Task: estimate the RPBE//rev-vdW-DF2 result for the reaction Ru(tmm)(CO)3* → Ru(CH2C(CH)CH2)(CO)3* + H* on Ru(10-15) precovered with 8.9 O per nm² (1.69 nm² cell, tmm: trimethylenemethane) (remark: the layer has a lower arrangement that the search missed; the layer rearranges into a higher form than its reference, and a lower one may exist; the search may have missed a lower arrangement of the layer; the barrier may be too low, as DFT didn't follow the whole path).
Answer: transition-state energy referenced to the vapour-phase reactant 1.28 eV and ΔΔE_TS (covered − clean, each vs. gas phase) 2.67 eV

Task: estimate the r2SCAN+rVV10 result for the etch step (*O)SiF3 + ClF3(g) → *OClF2 + SiF4(g) (ClF3 breaking the last Si-O back bond; once the site has reacted with 1 HF) on α-quartz SiO2(0001) with 9.7 F per nm² (1.44 nm² cell).
Answer: change in supercell dipole along the outward surface normal, from the pre-reaction surface to the post-reaction surface free of gaseous products -0.02 e Å

Task: estimate the B2GP-PLYP-D3(BJ)//ωB97X-D3(BJ) result for the gas-phase dissociation MnCp(CO)2(NH3) → Mn(CO)2(NH3) + Cp (remark: not checked against measurements; the double hybrid and the other functionals disagree).
Answer: BDE at 0 K 5.42 eV

Q: What does HSE06-D3(BJ)//r2SCAN+rVV10 give for the reaction NH3(g) + C2H5* → NH2* + C2H6(g) (exchange with a surface group; the molecule's H atom bonds to the surface group's C atom, and the rest of the molecule stays on the surface) at a surface Al atom on (10-10) surface of AlN, otherwise clean (a neighbouring N bears H, 1.23 nm² cell) (remark: its k-points omit Γ, so the gap may be too wide)?
A: The vacuum-aligned lowest empty level of the slab after reaction and purge of any gaseous product is -1.80 eV.

Q: What does LAK with a full core hole on r2SCAN geometries give for the mean spectrum of 56 random O atoms in amorphous multicomponent oxide with In, Ga and Zn cations in a mole ratio of 5:1:6 (defect-free, 1 eV broadening, energy scale calibrated to ZnO's measured peak) (remark: not checked against measurements; a learned potential made the glass)?
A: The O K-edge XAS cross section at the maximum of the sole peak is 0.89 Mb.

Task: estimate the r2SCAN meta-GGA result for titanium at the Σ9 (221)[1-10] symmetric tilt grain boundary in bcc tungsten (most stable site, one solute atom per 0.90 nm²).
Answer: minimum Ti-W distance from the solute 2.74 Å, Ti solute charge from Bader analysis 1.35 e, Hirshfeld magnetic moment on the Ti solute atom 0.00 μ_B and atomic volume of the Ti solute (Voronoi) 18.0 Å3

Task: estimate the r2SCAN meta-GGA result for interstitial Mn diffusion in Ti2AlN (space group P63/mmc).
Answer: q_Bader(Mn) at the transition state -2.13 e, μ(Mn) at the transition state 3.11 μ_B, V_rel (saddle point) 12.2 Å3, shortest Mn–Al separation in the transition-state geometry 2.26 Å and shortest Mn–Ti separation in the transition-state geometry 2.69 Å

Task: estimate the RPBE//rev-vdW-DF2 result for the reaction Mo(PhMe)2* → Mo(cyclo[C(CH2)CHCHCHCHCH])(PhMe)* + H* on Mo(110) precovered with 1.1 PhMe per nm² (1.75 nm² cell) (remark: the barrier may be far too high, as the path may not begin at the reactant's lowest pose).
Answer: ΔΔE_TS (covered − clean, each vs. gas phase) 0.52 eV

Q: What does HSE06-D3(BJ)//r2SCAN+rVV10 with a ωB97M-V cluster correction give for the etch step (*N)2(*NH)SiCl + Cl2(g) → (*N)(*NH)SiCl2 + *NCl (Cl2 breaking the Si-N back bond (to *N)) on β-Si3N4(0001) with surface group densities of 6.0 nm⁻² for NH2 and 6.0 nm⁻² for NH (1.50 nm² cell) (remark: r2SCAN+rVV10 missed its lab check on barriers; a lower path may exist)?
A: The Ea (from the adsorbed state) is 3.57 eV, the ΔE‡ measured from the separated reactants is 3.08 eV, the back-reaction barrier from an intermediate is 0.99 eV and the overall barrier height (largest energy of any state relative to any preceding state) is 3.57 eV.

Task: estimate the DD-r2SCAN result for a Sr atom occupying a Hf lattice site in HfZrO4 (space group Pc) (net spin 1 μB at charge -1 and 0 μB at charge -2) (remark: one charge is never the lowest (negative U); from an extrapolated curve; such barriers missed their lab check, and real ones can be far lower).
Answer: activation barrier for capture of an electron at charge -1, Marcus model 1.92 eV

Task: estimate the r2SCAN+rVV10//rev-vdW-DF2 result for gaseous AlC12H25N2 in the saturated vapor over solid Al2(C8H15N2)2(Et)4 (C8H15N2 has SMILES CCC(C)N=C1CCC[N-]1) (molecular crystal, space group P21/c, 2 formula units per primitive cell) (remark: the same calculation in rev-vdW-DF2 missed its lab check on differences between like compounds; melting and decomposition are ignored).
Answer: mole fraction in the saturated vapor at a total pressure of 1 Torr 1

Task: estimate the HSEsol result for the Al-Mg pair (Al_Ga–Mg_Ga) in beta-Ga2O3 (space group C2/m) (in its lowest form at each charge) (remark: not checked against measurements).
Answer: ΔV_rel (q = +1, EF = EV) 1.7 Å3 and defect relaxation volume in charge state +1 at EF = E_CBM 8.8 Å3

Task: estimate the rev-vdW-DF2 result for HCO(ads) on F-precovered Rh(111) with an F areal density of 9.9 × 10^14 cm⁻² (1.01 nm² cell).
Answer: minimum adsorbate–surface C–Rh distance 1.97 Å, minimum adsorbate–surface O–Rh distance 2.13 Å, d_C–H of the adsorbed species 1.11 Å and d_C–O of the adsorbed species 1.23 Å

Q: What does binary-encounter-Bethe (BEB) theory on G0W0 levels//ωB97X-D3(BJ) give for gaseous RuO2 (name: ruthenium dioxide) (remark: not checked against measurements)?
A: The total ionisation cross section σ_ion for 100 eV electrons is 8.64 Å², the total ionisation cross section σ_ion for 200 eV electrons is 7.36 Å², the total ionisation cross section σ_ion for 500 eV electrons is 4.59 Å² and the total ionisation cross section σ_ion for 1000 eV electrons is 2.85 Å².

Task: estimate the LAK on r2SCAN geometries result for a Ga atom (neighbours O at 1.81, 1.85 and 1.87 Å; H at 1.59 Å; nearest metal In at 3.35 Å; 1.59 Å from the defect) at an O vacancy holding one H (charge -1; as H on metal; the missing O was bonded to 3 Ga; nearest metals Ga at 1.6 Å, Ga at 2.1 Å, Ga at 2.9 Å, In at 3.1 Å and In at 3.4 Å) in amorphous In-Ga-O with In:Ga = 1:2 (remark: such values missed their lab check; a learned potential made the glass; metals trap two of the electrons, and in HSE06 such forms are almost never as stable as charge +1; includes a lasting rearrangement of the glass).
Answer: nuclear quadrupole coupling constant C_Q of ⁷¹Ga 18.5 MHz and electric field gradient asymmetry parameter 0.52

Task: estimate the ωB97X-D3(BJ) result for the gas-phase abstraction RhH(CO)4 + NH2 → Rh(CO)4 + NH3.
Answer: ΔS_rxn at 298 K and 1 bar 3.6 J/(mol K) and zero-point energy difference (products minus reactants) 15.9 kJ/mol